First-principles data

Neutral Sn_i in Ba2ZrSnO6 (P4/mmm) (30-atom cell, chemical potentials of the pure elements) was studied in r2SCAN+D3(BJ)-ATM (remark: doubtful: it includes the strain energy of another functional's geometry), where its defect formation energy equals 9.29 eV.
Within optB88-vdW, Pd_Au in La6Ir2CoAu (R3) (1/4 substitution) is found to have a mean density of states in a window of roughly ±0.4 eV centred on E_F of 0.793 states/eV per atom.
Within r²SCAN, Cd2TaNbO7 (Cm) is found to have a strong-absorption onset (α = 10 μm⁻¹) of 4.228 eV, a power reflection coefficient at 589 nm of 11.78 %, a real refractive index (589 nm) of 2.045, an extinction coefficient at 589 nm of 0.000, a real refractive index (193 nm) of 2.228 and an extinction coefficient at 193 nm of 0.793.
Within HSE, S substituting for O (3-fold site) in Zn2SnO4 (Cmmm) (1 in 16) (remark: doubtful: it includes the strain energy of another functional's geometry) is found to have a substitution energy E_sub of 3.02 eV.
the (100) Ca3Al2Si2 surface (Immm) (10.2 Å slab) was studied in LDA, where its computed bandgap equals 0.00 eV.
Within r2SCAN+SOC, a neutral Mo-on-Ti antisite (site 1 of 2) in Ti2WMoS8 (Pmm2) (24-atom cell) is found to have a mean density of states in a window of roughly ±0.4 eV centred on E_F of 0.467 states/eV per atom.
Within r2SCAN+SOC, a neutral Ti vacancy (site 1 of 3) in Zr3Ta2Ti3Si8 (Pm) (32-atom cell, from the pure elements) (remark: doubtful: it includes the strain energy of another functional's geometry) is found to have a defect formation energy of 2.58 eV.
Within r²SCAN, In6Al3GaP2As8 (C2) is found to have a mean atomic volume of 25.5 A^3/atom.
Within HSE12s, the (10-10) SrAu2AgZn2 surface (P-3m1) (15.4 Å slab) is found to have a computed bandgap of 0.00 eV.
A (11-20) film of SrCu (about 8 Å thick, with Au for the outermost Cu) was studied in GGA-PBEsol, where its mean density of states in a window of roughly ±0.2 eV centred on E_F equals 0.545 states/eV per atom.
the (010) Sc3As2 surface (Pnma) (3.9 Å slab) was studied in HISS, where its mean density of states in a window of roughly ±0.2 eV centred on E_F equals 0.897 states/eV per atom.
Within GGA-PBEsol, Mo_Zr (8-fold site) in Mn5Si3-type Zr5Si3 (1/20 substitution) is found to have a mean density of states in a window of roughly ±0.4 eV centred on E_F of 0.541 states/eV per atom.
Cs2La2Bi2S (I4/mmm) was studied in PET-OMat-S (machine-learned potential), where its mean atomic volume equals 44.6 A^3/atom.
CoTeI (P21/m) was studied in LDA (remark: doubtful: it includes the strain energy of another functional's geometry), where its ΔH_f equals -0.33 eV atom⁻¹.
A 2D sheet of BaSe2O5 (C2/c) (number of layers: 1) was studied in r2SCAN+rVV10, where its E_vac − E_VBM equals 6.58 eV.
The (110) surface of Ca3LaGe2 (Pmc21) (4.2 Å film) was studied in r²SCAN, where its nearest-neighbor distance averaged over all atoms equals 2.948 Å, its height difference between the highest and lowest nuclei in the film equals 3.235 Å and its minimum nearest-neighbour distance equals 2.877 Å.
Within r²SCAN, In_Pt (site 3 of 4) in a sheet of Pt4S3Se5 (1/12 substitution) is found to have a length of lattice vector a of 3.626 Å, a b of 12.66 Å, a geometric thickness (center to center of the outermost atoms) of 2.990 Å, a ⟨d_NN⟩ (dopant site, 6-fold coordination) of 2.711 Å and a per-atom area change ΔA/A_0 of 0.056 %.
A sheet of CaMnCl6 (C2) (2 layers) was studied in BEEF-vdW, where its E_vac − E_VBM equals 8.10 eV.
Within HSE, the (110) YAgCu surface (I4mm) (10.0 Å slab) is found to have a computed bandgap of 0.00 eV.
Within HSE, neutral Al_Ga (next to 4 Sb) in Ga4AlAs2Sb3 (Cm) (30-atom simulation cell) is found to have a computed largest spacing between adjacent energy levels near the Fermi level of 1.143 eV and a computed HOMO-LUMO gap of 1.143 eV.
Within r2SCAN+rVV10, the (010) orthorhombic KCNS surface (16.4 Å slab) is found to have an EA of 1.61 eV.
Within r²SCAN, Bi_P in Ta3AsP2 (P-6m2) (1/8 substitution) is found to have a length of lattice vector a of 3.386 Å, a c of 10.20 Å, a ⟨d_NN⟩ (dopant site, 6-fold coordination) of 2.719 Å and a ΔV/V (per-atom volumes) of 3.573 %.
CaCu2Zn9 (P6/mmm) was studied in HSE12s, where its mean density of states in a window of roughly ±0.4 eV centred on E_F equals 0.225 states/eV per atom.
Within HSE, AuCuIn4 (P4/mmm) is found to have an incompressibility of 65 GPa.
Within GGA-PBEsol, CaMnNiP2 (I-4m2) is found to have an incompressibility of 99 GPa.
Neutral Mo_Ta (site 2 of 8) in Ta11Mo5 (Pm) (32-atom simulation cell) was studied in r²SCAN, where its largest displacement magnitude among host-lattice atoms equals 0.046 Å.
Within SevenNet-l3i5 (machine-learned potential), the (11-20) V3PO7 surface (R3m) (8.0 Å slab) is found to have an E_surf of 1.27 J m⁻².
Within r2SCAN+SOC, Ga7Al7O12F2 (P-1) (close pair) is found to have a mean density of states in a window of roughly ±0.4 eV centred on E_F of 0.091 states/eV per atom.
Within HSE, the (11-20) surface of BaLa3 (R-3m) (11.2 Å film) is found to have a mean density of states in a window of roughly ±0.2 eV centred on E_F of 1.338 states/eV per atom.
Within OFR2, L12-ordered AgCu3 is found to have a mean density of states in a window of roughly ±0.4 eV centred on E_F of 0.309 states/eV per atom.
the (110) TaRu3Al2 surface (P4/mmm) (8.7 Å slab) was studied in GGA-PBEsol, where its electron work function equals 4.79 eV.
Within MS-B86bl, In8N5P3 (Pm) is found to have a mean density of states in a window of roughly ±0.4 eV centred on E_F of 0.069 states/eV per atom.